Simulation summary

## SrLi2Ag2P2 in R-3m, No. 166
DFT-LDA results
calculated lowest direct band-gap energy E_dir: 0.539 eV

## Al2SSe2 in Imm2, No. 44, using the Ga2SSe2 cell parameters
DD-RSH-CAM results
calculated lowest direct band-gap energy E_dir: 3.772 eV

## Si2Ge3C in Imm2, -0.5% biaxial strain in the (001) plane
HSE06 hybrid DFT results
remark: doubtful
calculated lowest direct band-gap energy E_dir: 0.652 eV

## BeZn3Se2STe in Cm
TPSSh results
calculated lowest direct band-gap energy E_dir: 2.188 eV

## Hf2NaN3 in P-3m1, No. 164, +1% biaxial strain in (0001), no Poisson relaxation
HSE06 hybrid DFT results
calculated lowest direct band-gap energy E_dir: 3.657 eV
strain energy per atom: 3.964 meV per atom
average in-plane stress (tensile positive): 4.930 GPa

## WO3 in P-421m, No. 113, -2.25% biaxial strain parallel to (100)
HSE06 hybrid DFT results
calculated lowest direct band-gap energy E_dir: 2.878 eV
strain energy per atom: 3.330 meV per atom
experiment: unstrained WO3 (P21/c): smallest direct gap 3.5 eV (direct optical gap, photoelectrochemical)

## Ag2Ba2SeTeF2 in P4mm, No. 99, +3% biaxial strain in (100), no Poisson relaxation
DD-RSH-CAM results
calculated lowest direct band-gap energy E_dir: 2.575 eV

## InB2P2Sb in P3m1
HSE06 hybrid DFT results
remark: doubtful
calculated lowest direct band-gap energy E_dir: 0.216 eV